DFT results

Within band alignment (HSE06, as a correction to r²SCAN+rVV10), a (0001)-oriented surface of ilmenite NaBiO3 (against: water) is found to have a HER driving force of conduction-band electrons at pH 7 from HSE06 of -0.15 eV, an OER driving force of photogenerated holes at pH 7 from HSE06 of 1.61 eV and a limiting margin by which the HSE06 band edges straddle the water redox potentials at pH 7 of -0.15 eV.